DFT results

| Formula | Space group | Method | V/N [Å^3/atom] |
|---|---|---|---|
| Nb1 O15 Sr5 V3 | P3m1 | HSE06 hybrid DFT | 12.2 |